Calculated properties

When L12 scandium trialuminide (r2SCAN-relaxed structure) is calculated with HSE06 + Boltzmann transport with a constant relaxation time (remark: the same calculation in r2SCAN missed its lab check on Hall coefficients for a constant mean free path), the low-field ordinary Hall constant at 295 K (positive if hole-like) is -2.66 ×10⁻¹⁰ m³/C. We ran HSE06 + Boltzmann transport with a constant relaxation time on 6R-calcium digermanide (r2SCAN-relaxed structure) (remark: the same calculation in r2SCAN missed its lab check on Hall coefficients for a constant mean free path; the mean Hall coefficient's sign depends on the scattering that is assumed) and found that its weak-field ordinary Hall coefficient at 295 K with the magnetic field along the a axis is 49.9 ×10⁻¹⁰ m³/C, its ordinary weak-field Hall coefficient at 295 K with the field along the c axis (negative for electron-like carriers) is 6.92 ×10⁻¹⁰ m³/C and its directionally averaged low-field Hall coefficient R_0 at T = 295 K is 35.6 ×10⁻¹⁰ m³/C. We ran r2SCAN + SOC + Boltzmann transport with a constant mean free path on the Mo-Pt compound MoPt₂ (Immm, orthorhombic) (crystal structure from r²SCAN, cell edges a, b, c in order of increasing length) (remark: the same calculation in r2SCAN missed its lab check; the lattice has imaginary phonons at 295 K in one or more functionals; so anisotropic that a polycrystal's value can lie far from the mean) and found that its weak-field ordinary Hall coefficient at 295 K with the magnetic field along the a axis is 1.52 ×10⁻¹⁰ m³/C, its low-field ordinary Hall constant at 295 K for a field applied along the b direction (positive if hole-like) is 0.625 ×10⁻¹⁰ m³/C, its ordinary weak-field Hall coefficient at 295 K with the field along the c axis (negative for electron-like carriers) is 1.26 ×10⁻¹⁰ m³/C and its directionally averaged low-field Hall coefficient R_0 at T = 295 K is 1.14 ×10⁻¹⁰ m³/C. We ran HSE06 + Boltzmann transport with a constant relaxation time on hafnium cobalt silicide (HfCo₂Si₂) (I4/mmm, tetragonal) (r2SCAN-relaxed structure) (remark: the same calculation in r2SCAN missed its lab check on Hall coefficients for a constant mean free path; a component's sign depends on the scattering that is assumed) and found that its weak-field ordinary Hall coefficient at 295 K with the magnetic field along the a axis is 1.37 ×10⁻¹⁰ m³/C, its ordinary weak-field Hall coefficient at 295 K with the field along the c axis (negative for electron-like carriers) is 0.561 ×10⁻¹⁰ m³/C and its directionally averaged low-field Hall coefficient R_0 at T = 295 K is 1.10 ×10⁻¹⁰ m³/C. We ran HSE06 + Boltzmann transport with a constant relaxation time on SrCu4As2 (R-3m) (r2SCAN structure) (remark: the same calculation in r2SCAN missed its lab check on Hall coefficients for a constant mean free path) and found that its weak-field ordinary Hall coefficient at 295 K with the magnetic field along the a axis is -14.5 ×10⁻¹⁰ m³/C, its ordinary weak-field Hall coefficient at 295 K with the field along the c axis (negative for electron-like carriers) is 36.6 ×10⁻¹⁰ m³/C and its directionally averaged low-field Hall coefficient R_0 at T = 295 K is 2.55 ×10⁻¹⁰ m³/C. We ran r2SCAN + SOC + Boltzmann transport with a constant relaxation time on the Lu-Ru compound LuRu (Pm3̄m, cubic) (r2SCAN-relaxed structure) (remark: the same calculation in r2SCAN missed its lab check on Hall coefficients for a constant mean free path) and found that its low-field ordinary Hall constant at 295 K (positive if hole-like) is 0.493 ×10⁻¹⁰ m³/C. We ran HSE06 + Boltzmann transport with a constant relaxation time on Lu5Ir3 (P63/mcm) (r2SCAN structure) (remark: the same calculation in r2SCAN missed its lab check on Hall coefficients for a constant mean free path; the mean Hall coefficient's sign depends on the scattering that is assumed; may not be converged) and found that its weak-field ordinary Hall coefficient at 295 K with the magnetic field along the a axis is -0.001 ×10⁻¹⁰ m³/C, its ordinary weak-field Hall coefficient at 295 K with the field along the c axis (negative for electron-like carriers) is 0.739 ×10⁻¹⁰ m³/C and its directionally averaged low-field Hall coefficient R_0 at T = 295 K is 0.246 ×10⁻¹⁰ m³/C. When sodium gold germanide (NaAuGe) (Imm2, orthorhombic) (crystal structure from r²SCAN, cell edges a, b, c in order of increasing length) is calculated with HSE06 + Boltzmann transport with a constant relaxation time (remark: the same calculation in r2SCAN missed its lab check on Hall coefficients for a constant mean free path; so anisotropic that a polycrystal's value can lie far from the mean), the weak-field ordinary Hall coefficient at 295 K with the magnetic field along the a axis is 3.84 ×10⁻¹⁰ m³/C, the low-field ordinary Hall constant at 295 K for a field applied along the b direction (positive if hole-like) is 1.75 ×10⁻¹⁰ m³/C, the ordinary weak-field Hall coefficient at 295 K with the field along the c axis (negative for electron-like carriers) is 3.98 ×10⁻¹⁰ m³/C and the directionally averaged low-field Hall coefficient R_0 at T = 295 K is 3.19 ×10⁻¹⁰ m³/C.